At the r²SCAN+rVV10 level, ReV2S2Se4 (space group P3m1, #156) shows a theoretical density of 6.058 g cm⁻³, a ⟨dNN⟩ of 2.455 Å, a cell parameter a of 3.306 Å, a c of 19.35 Å and a mean distance d_avg of the 6 nearest atoms from the V site of 2.484 Å.